Simulation summary

diamond cubic Si, nearest-neighbor N_Si–Au_Si pair, charge +1, Cs symmetry, local vibrational mode: the 2nd highest of 2
functional: HSE06 at r2SCAN's lattice
harmonic mode frequency ω (64-site supercell, Brillouin zone sampled at one point): 653 cm-1

amorphous SiO2 with a surface OH density of 4.1 nm⁻², band of the rock of CH3 bonded to Si (the highest in wavenumber of 3 such; 2 modes per cell) at the reacting site before the step O-H* + O-SiMe2(NMe2)* → (O)2SiMe2* + HNMe2 (earlier: SiMe2(NMe2)2 binds at O-H and loses NMe2 as HNMe2), 1.5 nm² per periodic cell
functional: r2SCAN+rVV10
remark: such values missed their lab check in r2SCAN+rVV10; one small patch, and a learned potential made the glass
intensity-weighted band centre (harmonic): 842 cm-1
harmonic wavenumber after deuteration (H → D): 741 cm-1